At the WC level, a neutral Ag vacancy defect (Vac_{Ag}) in Sr2AgGe2 [C2/m] (periodic cell with 30 atoms) shows an electronic density of states near the Fermi level (within about 0.4 eV) of 0.439 states/eV per atom. At the DFT (LDA) level, Sc2BiSbTe6 [Cm] shows a directionally averaged hole effective mass (harmonic mean) of 0.356 m_e. According to r2SCAN+rVV10, substitutional Ag on the In site (Ag_{In}) in YCo2In [Pmma] (1 out of 8) (remark: doubtful) has a total spin magnetic moment of the cell of 26.77 Bohr magnetons. According to r2SCAN+SOC, BaPtZnIn [R3m] has an electronic density of states near the Fermi level (within about 0.2 eV) of 0.435 states/eV per atom and a mean carrier speed at the Fermi energy of 4.988 10⁵ m/s. According to AM05, a neutral As vacancy defect (Vac_{As}) in Nb4NiAs [P4/mcc] (24-atom simulation cell, with respect to the elemental phases) (remark: doubtful: it includes the strain energy of another functional's geometry) has a formation enthalpy of 2.4 eV. At the r2SCAN+D3(BJ)-ATM level, substitutional Sb on the Se site (Sb_{Se}) (site 3 of 4) in Hf2ZrSnSe8 [P2/m] (1 out of 16) shows a ΔE_sub of 1.8 eV. At the r2SCAN+SOC level, Ca2Pd9Sb4 [P-3m1] (remark: doubtful: it includes the strain energy of another functional's geometry) shows a ΔHf of -0.6 eV atom⁻¹. According to PBEsol0, SnLaBiPbO6 [R3] (remark: doubtful: it includes the strain energy of another functional's geometry) has a formation energy referenced to the R3 phases of SnBi2PbO6 and SnLa2PbO6 of 19.74 meV atom⁻¹.